Cd3Pb2SeTe4 [I4mm, tetragonal] | MACE-MPA-0 (machine-learned potential) | lowest ω_opt(Γ) (< 0 if imaginary) -69.48 cm-1
IO6ScSn [P312, trigonal] | r²SCAN (remark: doubtful: two programs disagree under PBEsol) | median energy of optical transitions 5.893 eV
Ta [Fd-3m, cubic] | BEEF-vdW | calculated VBM–CBM gap 0.00 eV; vs lab value: Ta (phase not stated): band gap 0 eV (a metal, no gap)
GaHgVZn [Pmmm, orthorhombic] | r²SCAN | average volume per atom 15.6 Å^3/atom